First-principles data

With MACE-MPA-0 (machine-learned potential), we obtain for TiTaCo4Ag2 in P-4m2 a lowest ω$_{opt}$(Γ) (< 0 if imaginary) of 89.90 cm⁻¹.